First-principles data

formula, space group, functional, magnetic moment [μB per atom]
Cs3In13As10, R3m, r²SCAN+rVV10, 0.00